1. GaAlN2 (P3m1), (10-10) plane strained biaxially by +1.2%: LC-ωPBE calculated minimum vertical band gap 9.392 eV
2. NaCaLaF6 (P3), (0001) plane strained biaxially by -1%: DFT (r2SCAN) calculated minimum vertical band gap 7.502 eV